- interstitial O near the interface of Al2O3 on GaN(0001), 0.0 Å into the GaN from interface 2, the N face, (000-1), of GaN against Al2O3, bonded to 3 Ga at charge +2, bonded to 3 Al at charge -2: DFT-HSE06 (remark: one site in one model; a metastable level; includes a wider rearrangement of the stack; the defect moves or rebonds away from this site; its depth differs with its charge; this method missed its lab check) position of the vertical +2 → +1 level above the top of the valence band of GaN 2.64 eV, reorganisation energy released in charge state +1 after vertical charge transition from +2 0.89 eV, position of the vertical +1 → +2 level above the top of the valence band of GaN 0.87 eV, reorganisation energy released in charge state +2 after vertical charge transition from +1 0.88 eV, ΔQ between the relaxed geometries of charge states +2 and +1 2.1 amu^½ Å
- interstitial O near the interface of Al2SiO5 on GaN(0001), 0.0 Å into the amorphous Al2SiO5 from interface 2, the N face, (000-1), of GaN against Al2SiO5, bonded to 1 Al + 3 Ga at charge +2, bonded to 1 Ga + 2 Si at charge -2: DFT-HSE06 (remark: one site in one model; a metastable level; this method missed its lab check; includes rebonding) position of the vertical -1 → -2 level above the top of the valence band of GaN 3.80 eV, reorganisation energy released in charge state -2 after vertical charge transition from -1 1.52 eV, position of the vertical -2 → -1 level above the top of the valence band of GaN 1.09 eV, reorganisation energy released in charge state -1 after vertical charge transition from -2 1.19 eV, ΔQ between the relaxed geometries of charge states -1 and -2 5.8 amu^½ Å
- interstitial H near the interface of SiO2 on GaN(1-100), 2.1 Å into the amorphous SiO2 from interface 1, bonded to 1 O at charge +1, bonded to 1 Ga at charge -1: DFT-HSE06 (remark: one site in one model; one charge is only metastable; the H stays a proton, with its electrons on the stack's own atoms; this method missed its lab check; includes rebonding) position of the vertical 0 → +1 level above the top of the valence band of GaN 2.04 eV, reorganisation energy released in charge state +1 after vertical charge transition from 0 1.50 eV, ΔQ between the relaxed geometries of charge states +1 and 0 10.9 amu^½ Å
- a Ga vacancy near the interface of pseudomorphic Al0.25Ga0.75N on GaN(0001), 1.6 Å into the GaN from interface 2, the N face, (000-1), of GaN against Al0.25Ga0.75N, at a site bonded to 4 N: DFT-HSE06 (remark: one site in one model; this method missed its lab check) position of the vertical -1 → -2 level above the top of the valence band of GaN 2.42 eV, reorganisation energy released in charge state -2 after vertical charge transition from -1 0.61 eV, position of the vertical -2 → -1 level above the top of the valence band of GaN 1.26 eV, reorganisation energy released in charge state -1 after vertical charge transition from -2 0.55 eV, ΔQ between the relaxed geometries of charge states -1 and -2 1.8 amu^½ Å
- near-interface O interstitial at HfO₂ on GaN(0001), 3.3 Å into the GaN from interface 1, the Ga face, (0001), of GaN against HfO2, bonded to 4 Ga at charge +2, bonded to 2 Ga + 1 N at charge 0: DFT-HSE06 (remark: one site in one model; includes a wider rearrangement of the stack; the defect moves or rebonds away from this site; this method missed its lab check; includes rebonding) position of the vertical +2 → +1 level above the top of the valence band of GaN 2.45 eV, reorganisation energy released in charge state +1 after vertical charge transition from +2 1.04 eV, position of the vertical +1 → +2 level above the top of the valence band of GaN 0.27 eV, reorganisation energy released in charge state +2 after vertical charge transition from +1 1.14 eV, ΔQ between the relaxed geometries of charge states +2 and +1 3.5 amu^½ Å
- Ga on Si's site near the interface of Si3N4 on the polar faces of GaN, 5.6 Å into the amorphous Si3N4 from interface 1, the Ga face, (0001), of GaN against Si3N4, at a site bonded to 4 N: DFT-HSE06 (remark: one site in one model; a metastable level; this method missed its lab check) position of the vertical 0 → -1 level above the top of the valence band of GaN 2.71 eV, reorganisation energy released in charge state -1 after vertical charge transition from 0 1.20 eV, position of the vertical -1 → 0 level above the top of the valence band of GaN 0.62 eV, reorganisation energy released in charge state 0 after vertical charge transition from -1 0.89 eV, ΔQ between the relaxed geometries of charge states 0 and -1 1.9 amu^½ Å